First-principles data

| formula | case | method | remark | result |
|---|---|---|---|---|
| the reaction Si3H8* → SiH3SiH2SiH2* + H* on Si-terminated tetragonal WSi2(112) precovered with 12.9 O per nm² | 1.24 nm² cell | rev-vdW-DF2 | this method missed its lab check on clean surfaces' barriers; the surface itself rearranges; may include a further rebuilding of the surface | reverse activation barrier from the separately adsorbed products 1.53 eV; energy of the transition state relative to the gas-phase reactant 0.46 eV |
| reaction SiH2Cl2* → SiH2Cl* + Cl* on Si-terminated MnP-type RhSi(011) (axes b < a < c) precovered with 4.4 CH2CHCH2 per nm² | supercell area of 1.58 nm² | RPBE//rev-vdW-DF2 | the layer rearranges into a higher form than its reference, and a lower one may exist; the barrier may be too high, as the path starts above the reactants' lowest state | reverse activation barrier from the separately adsorbed products 2.63 eV |
| bond-breaking step N₂O* → N₂* + oxygen adatom on molybdenum (110) with a preadsorbed CO density of 10.7 nm⁻² | supercell area of 1.12 nm² | optB88-vdW//rev-vdW-DF2 | the same calculation in rev-vdW-DF2 missed its lab check on clean surfaces' barriers; the layer rearranges into a higher form than its reference, and a lower one may exist | reverse activation barrier from the separately adsorbed products 2.62 eV |
| H abstraction step Rh(N,N′-dimethylacetamidinate)(CO)₂* → Rh(CH₃NC(CH₃)NCH₂)(CO)₂* + H* on rhodium(111) at an B precoverage of 23.5 nm⁻² | 1.57 nm² cell, Me-amd: N,N'-dimethylacetamidinate | RPBE//rev-vdW-DF2 | the surface itself rearranges; the layer rearranges into a lower form than its reference; an adsorbed state may be short-lived; the layer has a lower arrangement that the search missed; the search may have missed a lower arrangement of the layer | reverse activation barrier from the separately adsorbed products 2.57 eV |
| elementary step Ni(CO)₄* → Ni(CO)₃* + CO* over the Si termination of NiSi₂(111) in the presence of preadsorbed nickel (15.6 atoms/nm²) | supercell area of 1.15 nm² | optB88-vdW//rev-vdW-DF2 | the same calculation in rev-vdW-DF2 missed its lab check on clean surfaces' barriers; the saddle is mainly another motion than the bond's breaking | reverse activation barrier from the separately adsorbed products 2.72 eV; energy of the transition state relative to the gas-phase reactant -1.04 eV |
| SiH₃CH₃* → CH₃* + SiH₃* on iPr-amd-precovered (1.3 nm⁻²) Co/Si-terminated CoSi(100) | 1.56 nm² cell, iPr-amd: N,N'-diisopropylacetamidinate | rev-vdW-DF2 | this method missed its lab check on clean surfaces' barriers; the barrier may be too high, as the path starts above the reactants' lowest state | reverse activation barrier from the separately adsorbed products 1.20 eV; energy of the transition state relative to the gas-phase reactant -0.12 eV |
| elementary step OH* + * → H* + O* on Ir(211) with 9.1 O/nm² pre-adsorbed | supercell area of 1.09 nm² | rev-vdW-DF2 | this method missed its lab check on clean surfaces' barriers; the layer rearranges into a lower form than its reference; the layer rearranges into a higher form than its reference, and a lower one may exist; the layer has a lower arrangement that the search missed; the search may have missed a lower arrangement of the layer | reverse activation barrier from the separately adsorbed products 0.60 eV |
| the reaction H2* + Cl* → HCl* + H* on Al-terminated Al3Ti(110) precovered with 11.4 Cl per nm² | 1.4 nm² cell | r²SCAN+rVV10//rev-vdW-DF2 | the same calculation in rev-vdW-DF2 missed its lab check on clean surfaces' barriers; the surface itself rearranges; the layer rearranges into a lower form than its reference; an adsorbed state may be short-lived; the layer has a lower arrangement that the search missed; the barrier may be far too high, as the path may not begin at the reactant's lowest pose; the layer rearranges into a higher form than its reference, and a lower one may exist; may include a further rebuilding of the surface; a lower path, on which other bonds change too, may exist; a lower path may have been missed | reverse activation barrier from the separately adsorbed products 2.31 eV |
| the reaction SiH3Cl* → SiH3* + Cl* on Si-terminated TaSi2(10-12) precovered with 9.2 Cl per nm² | 1.53 nm² cell | RPBE//rev-vdW-DF2 | the surface itself rearranges; the layer rearranges into a higher form than its reference, and a lower one may exist; an adsorbed state may be short-lived; the layer has a lower arrangement that the search missed; the barrier may be too high, as the path starts above the reactants' lowest state; counts from the reactant's rearranged layer; the top may be too high, as its layer is in a higher form than the reactant's; may include a further rebuilding of the surface; the layer is metastable | reverse activation barrier from the separately adsorbed products 1.22 eV |
| surface reaction Si₂H₆* → SiH₃SiH₂* + H* on the (110) face of CsCl-type RuSi with mixed Ru–Si termination and 6.2 preadsorbed CO per nm² | supercell area of 0.97 nm² | r²SCAN+rVV10//rev-vdW-DF2 | the same calculation in rev-vdW-DF2 missed its lab check on clean surfaces' barriers; the saddle has no imaginary mode on a rigid slab | reverse activation barrier from the separately adsorbed products 1.13 eV |
| decomposition of SiHCl₃* to SiHCl₂* + Cl* over silicon-terminated NbSi₂(10-12) with preadsorbed fluorine (16.3 atoms/nm²) | supercell area of 1.53 nm² | RPBE//rev-vdW-DF2 | the surface itself rearranges; the layer rearranges into a higher form than its reference, and a lower one may exist; an adsorbed state may be short-lived; the layer has a lower arrangement that the search missed; the barrier may be too high, as the path starts above the reactants' lowest state; may include a further rebuilding of the surface | reverse activation barrier from the separately adsorbed products 3.20 eV |
| Al(CH₃)₂Cl* dissociation to Al(CH₃)₂* and Cl* on the Al/Co-terminated CoAl(110) surface at a preadsorbed Al coverage of 14.3 nm⁻² | supercell area of 0.91 nm² | RPBE//rev-vdW-DF2 | an adsorbed state may be short-lived; further bonds break past the saddle | reverse activation barrier from the separately adsorbed products 0.13 eV |
| reaction SiH3CH3* → CH3* + SiH3* on Ni/Si-terminated NiSi(111) precovered with 5.2 CH3 per nm² | supercell area of 1.16 nm² | RPBE//rev-vdW-DF2 | the barrier may be too high, as the path starts above the reactants' lowest state; the layer rearranges into a higher form than its reference, and a lower one may exist | reverse activation barrier from the separately adsorbed products 1.24 eV; energy of the transition state relative to the gas-phase reactant 2.60 eV |
| reaction SiH2I2* → SiH2I* + I* on Si-terminated IrSi(011) (axes b < a < c) precovered with 4.4 PF3 per nm² | supercell area of 1.57 nm² | optB88-vdW//rev-vdW-DF2 | the same calculation in rev-vdW-DF2 missed its lab check on clean surfaces' barriers; an adsorbed state may be short-lived | reverse activation barrier from the separately adsorbed products 1.54 eV |
| reaction C2H2* → 2 CH* on Al-terminated θ-CuAl2(001) precovered with 5.5 N per nm² | supercell area of 1.46 nm² | RPBE//rev-vdW-DF2 | the surface itself rearranges; the barrier may be too high, as the path starts above the reactants' lowest state; the layer rearranges into a higher form than its reference, and a lower one may exist | reverse activation barrier from the separately adsorbed products 1.83 eV |
| Si₃H₈* → SiH₃SiH₂SiH₂* + H* on Si-terminated C54-TiSi₂(111) with preadsorbed CH₃CH(CH₃)O at 4.4 nm⁻² | supercell area of 1.36 nm² | RPBE//rev-vdW-DF2 | the surface itself rearranges; the layer rearranges into a higher form than its reference, and a lower one may exist; the layer has a lower arrangement that the search missed; the saddle has no imaginary mode on a rigid slab; counts from the reactant's rearranged layer; the top may be too high, as its layer is in a higher form than the reactant's; the search may have missed a lower arrangement of the layer; the barrier may be too low, as DFT didn't follow the whole path | reverse activation barrier from the separately adsorbed products 1.72 eV |
| HCOOH(ad) → COOH(ad) + H(ad) on EtCp/Ru(10-15) (EtCp precoverage 1.8 × 10¹⁴ cm⁻²) | supercell area of 1.69 nm² | RPBE//rev-vdW-DF2 | the saddle is mainly another motion than the bond's breaking | reverse activation barrier from the separately adsorbed products 0.82 eV |
| reaction SiHCl₃* → SiHCl₂* + Cl* on Ni-terminated δ-Ni₂Si(100) (b < a < c) with 22.9 Ni per nm² preadsorbed | supercell area of 1.05 nm² | RPBE//rev-vdW-DF2 | the saddle is mainly another motion than the bond's breaking | reverse activation barrier from the separately adsorbed products 2.33 eV; energy of the transition state relative to the gas-phase reactant 0.40 eV |
| elementary step HCO* → CH* + O* on the Si-terminated (110) surface of Mo₃Si at a preadsorbed Si coverage of 17.7 nm⁻² | supercell area of 1.35 nm² | r²SCAN+rVV10//rev-vdW-DF2 | the same calculation in rev-vdW-DF2 missed its lab check on clean surfaces' barriers; the surface itself rearranges; an adsorbed state may be short-lived; the search may have missed a lower arrangement of the layer | reverse activation barrier from the separately adsorbed products 2.53 eV |
| Si₃H₈* → SiH₃SiH₂* + SiH₃* on silicon-terminated tetragonal MoSi₂(112) with 2.4 preadsorbed (CH₃)₃CN/nm² | supercell area of 1.65 nm² | RPBE//rev-vdW-DF2 | the barrier may be too high, as the path starts above the reactants' lowest state; the layer rearranges into a higher form than its reference, and a lower one may exist; only an estimate, as no saddle converged | reverse activation barrier from the separately adsorbed products 1.80 eV; energy of the transition state relative to the gas-phase reactant 2.50 eV |
| surface step AlH(CH₃)₂(ads) → AlH(CH₃)(ads) + CH₃(ads) on Al/Sc-terminated Al₃Sc(111) with a preadsorbed Cl coverage of 8.6 nm⁻² | supercell area of 1.16 nm² | rev-vdW-DF2 | this method missed its lab check on clean surfaces' barriers; an adsorbed state may be short-lived | reverse activation barrier from the separately adsorbed products 1.19 eV |
| reaction SiH2Cl2* → SiH2Cl* + Cl* on Si-terminated PtSi(011) (axes b < a < c) precovered with 6.3 Cl per nm² | supercell area of 1.58 nm² | optB88-vdW//rev-vdW-DF2 | the same calculation in rev-vdW-DF2 missed its lab check on clean surfaces' barriers; the layer rearranges into a higher form than its reference, and a lower one may exist; the surface itself rearranges; the barrier may be too high, as the path starts above the reactants' lowest state | reverse activation barrier from the separately adsorbed products 1.68 eV |
| the reaction SiH2I2* → SiH2I* + I* on Si-terminated CoSi2(111) precovered with 3.6 CO per nm² | 1.12 nm² cell | RPBE//rev-vdW-DF2 | - | reverse activation barrier from the separately adsorbed products 0.78 eV; energy of the transition state less that on the clean surface, both relative to the gas 0.06 eV |
| reaction Rh(C₂H₄)₂* → Rh(C₂H₄)* + C₂H₄* on Al/Rh-terminated RhAl(110) precovered with 4.0 Al(CH₃) per nm² | supercell area of 1.01 nm² | RPBE//rev-vdW-DF2 | the layer rearranges into a lower form than its reference | reverse activation barrier from the separately adsorbed products 1.40 eV |